DFT results

PBEsol run on tetragonal ScInN2 [P4/mmm], +1% uniaxial strain along [110] finished: calculated smallest direct gap = 0.832 eV